First-principles data

compound	space group	case	method	remark	result
molybdenite (MoS2)	P6_3/mmc, no. 194	oxygen on the sulfur site adjacent to tungsten on the molybdenum site, 2H polytype, at the measured lattice, charge 0, Cs symmetry, local vibrational mode: the 2nd highest of 3	hybrid DFT (HSE06)	may lie within the host's longitudinal optical band	harmonic wavenumber 504 cm-1
4H-SiC	P63mc	As on Si's site next to interstitial O, 4H polytype, charge +1, C1 symmetry, local vibrational mode: the only one, an asymmetric C-O-Si stretch	DFT (r2SCAN)	-	harmonic wavenumber 1310 cm-1; harmonic wavenumber (¹⁸O in place of ¹⁶O at the defect's O) 1266 cm-1; harmonic wavenumber (¹³C in place of ¹²C at a C 1.38 Å from the defect's O) 1293 cm-1
bare Ru(0001) surface	-	band of the symmetric Ru-O stretch of O bonded to C and three Ru (mixed with the skeletal bend at Ru bonded to O and 9 Ru; motion of the slab's own bonds; one mode per cell) at the reacting site before the step OMe* + H* → MeOH (earlier: MeOH dissociates at a bond to H), A_cell = 1.0 nm²	r²SCAN+rVV10	such values missed their lab check in r2SCAN+rVV10	harmonic wavenumber 350 cm-1; harmonic wavenumber with D in place of H 333 cm-1
AlN(10-10), with one NH2 on each top Al and one H on each top N	-	band of the N-H stretch of weakly hydrogen-bonded NH bonded to three Al (2 modes per cell) at the reacting site before the step N-H* + SiMe3(NMe2) → N-SiMe3* + HNMe2, 0.9 nm² cell	r²SCAN+rVV10	-	harmonic wavenumber (intensity-weighted mean) 3299 cm-1; harmonic wavenumber with D in place of H 2409 cm-1
α-Al2O3	-	carbon on the aluminum site adjacent to yttrium on the aluminum site, charge +1, C1 symmetry, local vibrational mode: the 3rd highest of 3, mostly of atoms other than the defect's C	HSE06 at r²SCAN's lattice	its lab check passed, but had no case like this	harmonic wavenumber 1089 cm-1
hydroxylated monoclinic HfO2(-111), with 2.3 terminal OH and 2.3 bridging OH per nm²	-	band of the O-H stretch of hydrogen-bonded OH bonded to two Hf (2 modes per cell) at the reacting site before the step O-H* + Hf(OMe)4 → O-Hf(OMe)3* + MeOH, 1.3 nm² cell	r²SCAN+rVV10	such values missed their lab check in r2SCAN+rVV10	harmonic wavenumber (intensity-weighted mean) 3110 cm-1; harmonic wavenumber with D in place of H 2269 cm-1
bare Si(001)-2×1	-	band of the scissor of SiH2 bonded to C and Ge (one mode per cell) at the reacting site after the step SiH3CH3(g) → SiH2CH3* + H* (at neighbouring atoms of two dimers in one row (bare Si and bare Ge)), A_cell = 2.4 nm²	rev-vdW-DF2	the product may have lower forms	harmonic wavenumber 904 cm-1
gaseous Si(O)HBr⁻	-	doublet, anion of: bromohydridooxosilicon	ωB97X-D3(BJ)	-	harmonic wavenumber (mode 1 of 6 in ascending order) 195 cm-1; harmonic wavenumber (mode 2 of 6 in ascending order) 333 cm-1; harmonic wavenumber (mode 3 of 6 in ascending order) 651 cm-1; harmonic wavenumber (mode 4 of 6 in ascending order) 757 cm-1; harmonic wavenumber (mode 5 of 6 in ascending order) 1118 cm-1; harmonic wavenumber (mode 6 of 6 in ascending order) 1971 cm-1
gaseous WO2Cl⁻	-	singlet, anion of: chlorodioxotungsten	ωB97X-D3(BJ)	-	harmonic wavenumber (mode 1 of 6 in ascending order) 113 cm-1; harmonic wavenumber (mode 2 of 6 in ascending order) 144 cm-1; harmonic wavenumber (mode 3 of 6 in ascending order) 283 cm-1; harmonic wavenumber (mode 4 of 6 in ascending order) 383 cm-1; harmonic wavenumber (mode 5 of 6 in ascending order) 951 cm-1; harmonic wavenumber (mode 6 of 6 in ascending order) 1019 cm-1
beta-Si3N4	P6_3/m, no. 176	phosphorus on the silicon site adjacent to phosphorus on the silicon site, charge -2, C1 symmetry, local vibrational mode: the highest of 4 found about its light atoms, mainly a stretch of N-P	PBEsol at r²SCAN's lattice	further local modes may be missing	harmonic wavenumber 1265 cm-1
low quartz (SiO2)	-	boron on the silicon site adjacent to carbon on the oxygen site, charge 0, C1 symmetry, local vibrational mode: the 2nd highest of 3, shared by the defect's C and B	RPBE at r²SCAN's lattice	its lab check passed, but had no case like this	harmonic wavenumber 1308 cm-1
GaN(0001), with NH2 on three in four of the top Ga atoms and NH3 on the rest	-	band of the wag of NH2 bonded to Ga (mixed with the rock of NH2 bonded to Ga; the highest in wavenumber of 3 such; 6 modes per cell), 1.0 nm² cell	r²SCAN+rVV10	the slab has an unscreened polarization field	harmonic wavenumber (intensity-weighted mean) 766 cm-1; harmonic wavenumber with D in place of H 588 cm-1
gaseous ClO2F	-	name: fluorodioxochlorine	ωB97X-D3(BJ)	-	harmonic wavenumber (mode 1 of 6 in ascending order) 384 cm-1; harmonic wavenumber (mode 2 of 6 in ascending order) 436 cm-1; harmonic wavenumber (mode 3 of 6 in ascending order) 586 cm-1; harmonic wavenumber (mode 4 of 6 in ascending order) 673 cm-1; harmonic wavenumber (mode 5 of 6 in ascending order) 1190 cm-1; harmonic wavenumber (mode 6 of 6 in ascending order) 1343 cm-1
hydroxylated (-111) surface of monoclinic ZrO2 with 4.5 bridging OH groups per nm²	-	band of the bend of OH bonded to Hf and Zr (mixed with the Hf-O stretch of OH bonded to Hf and Zr; the 3rd highest in wavenumber of 3 such; one mode per cell) at the reacting site after the step O-H* + HfCl4 → O-HfCl3* + HCl, A_cell = 1.3 nm²	rev-vdW-DF2	such values missed their lab check in r2SCAN+rVV10; the product may have lower forms	harmonic wavenumber 473 cm-1
gaseous GeFBr2	-	name: dibromofluorogermyl radical	ωB97X-D3(BJ)	-	harmonic wavenumber (mode 1 of 6 in ascending order) 88 cm-1; harmonic wavenumber (mode 2 of 6 in ascending order) 164 cm-1; harmonic wavenumber (mode 3 of 6 in ascending order) 174 cm-1; harmonic wavenumber (mode 4 of 6 in ascending order) 291 cm-1; harmonic wavenumber (mode 5 of 6 in ascending order) 342 cm-1; harmonic wavenumber (mode 6 of 6 in ascending order) 701 cm-1
Ge(100)-(2×1), with one H on each dimer atom	-	band of the bend of GeH bonded to three Ge (16 modes per cell), 1.3 nm² cell	DFT-PBEsol	-	harmonic wavenumber (intensity-weighted mean) 529 cm-1
gaseous RuOBr2⁺	-	doublet, cation of: dibromooxoruthenium	ωB97X-D3(BJ)	-	harmonic wavenumber (mode 1 of 6 in ascending order) 84 cm-1; harmonic wavenumber (mode 2 of 6 in ascending order) 95 cm-1; harmonic wavenumber (mode 3 of 6 in ascending order) 199 cm-1; harmonic wavenumber (mode 4 of 6 in ascending order) 324 cm-1; harmonic wavenumber (mode 5 of 6 in ascending order) 394 cm-1; harmonic wavenumber (mode 6 of 6 in ascending order) 1156 cm-1
gaseous Rh(CO)⁺	-	triplet, cation of: carbonylrhodium	ωB97X-D3(BJ)	-	harmonic wavenumber (mode 1 of 4 in ascending order) 305 cm-1; harmonic wavenumber (mode 2 of 4 in ascending order) 307 cm-1; harmonic wavenumber (mode 3 of 4 in ascending order) 349 cm-1; harmonic wavenumber (mode 4 of 4 in ascending order) 2304 cm-1
beta-Ga2O3	C2/m	C on O's site next to Sn on Ga's site, charge -1, at a 4-fold site of O and a 6-fold site of Ga, C1 symmetry, local vibrational mode: the only one, mainly a stretch of Ga-C	DFT (r2SCAN)	its lab check passed, but had no case like this	harmonic wavenumber 919 cm-1; harmonic wavenumber (¹³C in place of ¹²C at the defect's C) 887 cm-1
ZnGaInO4	P2/m, no. 10	magnesium on the zinc site adjacent to silicon on the gallium site, Ga and Zn ordered in rows, charge +1, C1 symmetry, local vibrational mode: the highest of 4, mainly a stretch of O-Si	HSE06 at r²SCAN's lattice	its lab check passed, but had no case like this	harmonic wavenumber 920 cm-1
zinc-blende SiGe	F-43m, no. 216	silicon self-interstitial, an ordered alloy, charge 0, C1 symmetry, local vibrational mode: the 3rd highest of 4, in a phonon gap	HSE06 at r²SCAN's lattice	its lab check passed, but had no case like this	harmonic wavenumber (64-site cell, one k-point) 313 cm-1
amorphous Si2N2O surface carrying 1.7 × 10¹⁴ NH2, 3.4 × 10¹⁴ OH and 3.4 × 10¹⁴ NH per cm²	-	band of the O-H stretch of OH bonded to Si (the higher in wavenumber of 2 such; one mode per cell), A_cell = 1.2 nm²	DFT-PBEsol	such values missed their lab check in r2SCAN+rVV10; one small patch, and a learned potential made the glass	harmonic wavenumber 3703 cm-1
BN	F-43m	interstitial H, charge -1, C3v symmetry, local vibrational mode: the highest of 2, mainly a stretch of B-H	DFT (r2SCAN)	rough, as the stretch pulls hard on its neighbours	harmonic wavenumber 2635 cm-1; harmonic wavenumber (D in place of the defect's H) 1906 cm-1; harmonic wavenumber (¹⁰B in place of ¹¹B at a B 1.18 Å from the defect's H) 2639 cm-1